First-principles data

## AlSe2 in P63/mmc
OFR2 results
remark: doubtful: it includes the strain energy of another functional's geometry
relative total energy (P1 phase taken as zero): 195.0 meV/atom